r²SCAN+rVV10 run on Na3Ce3GeS8 in R-3m finished: volume = 24.3 Å³/atom
r²SCAN+rVV10 run on rhombohedral RbNa2AcCl6 in R3 finished: hole mass (in the ab plane) = 9.3 m_e, hole mass (along c) = 22 m_e
DFT-HSE06 run on triclinic KAg2HfF8 in P-1 finished: sizes of the largest moments within atomic spheres (Ag) = 0.30 μB, sizes of the largest moments within atomic spheres (F) = 0.17 μB
DFT-HSE06 run on monoclinic CePmCl5 in P2_1/m (remark: 4f moments left out) finished: sizes of the largest moments within atomic spheres (Ce) = 1.14 μB, sizes of the largest moments within atomic spheres (Pm) = 0.16 μB
DFT-r2SCAN run on rhombohedral Y3RhPt8 in R3m finished: calculated band gap = 0.00 eV
DFT-r2SCAN run on YNi2 in Fd-3m finished: electrons per atom (filled shells, Y 4d) = 2.3, band centre from the Fermi level (filled shells, Y 4d) = -2.58 eV, electrons per atom (filled shells, Ni 3d) = 8.9, band centre from the Fermi level (filled shells, Ni 3d) = -1.92 eV
r²SCAN+rVV10 run on nesquehonite (MgCO3·3H2O) finished: distance to the next valence band = 0.00 eV
r²SCAN+U run on triclinic manganic carbonate in P1 finished: elastic constant (C24) = -10.2 GPa, elastic constant (C25) = -11.2 GPa, elastic constant (C26) = -6.0 GPa, elastic constant (C34) = -6.6 GPa, elastic constant (C35) = -0.1 GPa, elastic constant (C36) = -8.3 GPa
DFT-r2SCAN run on tetragonal Zr3Si2 in P4/mbm finished: mean Bader basin volume (Zr) = 16.5 Å³, mean Bader basin volume (Si) = 22.0 Å³
DFT-r2SCAN run on HoNi4Cd in F-43m finished: net moment without 4f moments = 0.60 μB per formula unit, magnetisation without 4f moments = 0.084 T, spin polarisation at Fermi level percent without 4f moments = -24
r²SCAN+U run on rhombohedral Na3Li3CoCl8 in R-3m finished: nearest neighbours (Co–Cl) = 2.48 Å, nearest neighbours (Li–Cl) = 2.59 Å, nearest neighbours (Na–Cl) = 2.75 Å
DFT-r2SCAN run on monoclinic Re2SbO6 in C2/c finished: electrons per atom (filled shells, O 2p) = 4.9, band centre from the Fermi level (filled shells, O 2p) = -5.68 eV
r²SCAN+U run on triclinic V4O5F7 in P1 finished: electron density of states mass = 3.7 m_e, effective density of conduction states at 300 K = 1.8e+20 per cm³, distance to the next conduction band of its spin = 0.42 eV, hole mass = 37 m_e, hole density of states mass = 22 m_e, effective density of valence states at 300 K = 2.5e+21 per cm³
r²SCAN+U run on Cs2NpV3F12 in C2/m finished: magnetic moment = 0.67 μB/atom
r²SCAN+rVV10 run on hexagonal Ca6PdBi2 in P-62m finished: log moment slope with log volume = 0.58, hydrostatic bulk modulus = 37.6 GPa
DFT-r2SCAN run on tetragonal Cu2AuAl in I-4m2 finished: nearest neighbours (Cu–Al) = 2.67 Å, nearest neighbours (Cu–Au) = 2.67 Å